HSE06-D3(BJ)//r2SCAN+rVV10 with a ωB97M-V cluster correction predicts that the etch step (*CH2)SiF3 + H2O(g) → *CH3 + SiF3(OH)(g) (H2O breaking the last Si-C back bond) on hydroxylated α-cristobalite SiO2(101) (4.9 OH/nm², single silanols) (cell area 1.63 nm²) (remark: r2SCAN+rVV10 missed its lab check on barriers) has an activation barrier relative to the adsorbed reactants of 2.15 eV, a transition-state energy relative to the separated reactants of 1.58 eV and a reverse barrier height measured from the adsorbed product state of 2.89 eV.
rev-vdW-DF2//r2SCAN+rVV10 predicts that the etch step (*Si)2SiBr2 + HBr(g) → (*Si)SiBr3 + *SiH (HBr breaking the Si-Si back bond; once the site has reacted with 1 Br2) on Si(100)-(2×1), with one Br on each dimer atom (1.18 nm² cell) (remark: r2SCAN+rVV10 missed its lab check on barriers; a higher saddle may lie on the way; a lower path may exist; includes the strain of a crowded layer; one ligand starts as a bridge to another atom; other bonds change too; the saddle covers only a later part of the step) has an activation barrier relative to the adsorbed state of 2.31 eV, a transition-state energy relative to the separated reactants of 2.13 eV and an Ea,overall (largest rise from any state to a later one) of 2.31 eV.
r2SCAN+rVV10 gives the etch step Br2(g) → Br (held as an anion, near the surface but with no covalent bond to it) + Br (on a further Ge and a further Ge), with the surface's Ge-Ge parted (the first reaction of Br2 near the Ge-Ge back bond of (*Ge)2GeBr2; once the site has reacted with 1 HBr) on dimerized Ge(100)-(2×1) with one terminal Ge-H bond per dimer atom (cell area 1.28 nm²) (remark: this method missed its lab check on barriers; another bond may react more easily) an activation barrier relative to the adsorbed reactants of 0.41 eV, a transition-state energy relative to the separated reactants of -0.06 eV, a reverse activation energy of 0.70 eV and an overall activation barrier ΔE‡ (largest uphill difference between any state and a subsequent one) of 0.41 eV.
rev-vdW-DF2//r2SCAN+rVV10 predicts that the reaction N-H* + VOCl3 → N-VOCl2* + HCl (first ligand exchange) on β-Si3N4(0001) with 6.0 NH2 and 6.0 NH per nm² (1.50 nm² cell) (remark: r2SCAN+rVV10 missed its lab check on barriers) has an activation barrier relative to the adsorbed state of 0.47 eV, a transition-state energy relative to the separated reactants of -0.39 eV, an activation energy of the reverse reaction starting from the adsorbed products of 0.34 eV and an energetic span of the reaction path, desorption included (largest rise from any state to a later one) of 0.51 eV.